Calculated properties

Crystal	System	Functional	Remark	Result
V_O in a-In-Ga-Zn-O (In:Ga:Zn = 1:2:1)	32 sampled sites that can trap electrons, Fermi level at the conduction band minimum	r²SCAN	a learned potential made the glass; not checked against measurements	fraction of sites with stable charge state +2 59 %; fraction of sites with stable charge state 0 41 %
O vacancy in amorphous In–Ga–O with a cation ratio In:Ga of 1:5	32 sampled sites that can trap electrons, Fermi level at the conduction band minimum	HISS	a learned potential made the glass; not checked against measurements	fraction of sites with stable charge state +2 9 %